First-principles data

Formula  Space group  System  Method  κL along a in a single 100 nm grain [W/mK]  κL along b in a single 100 nm grain [W/mK]  Phonon thermal conductivity in the c direction inside one 100 nm grain [W/mK]
manganese iron gallium oxide (MnFeGaO4)  Imma  at T = 600 K  r2SCAN+U  4.7  4.6  4.6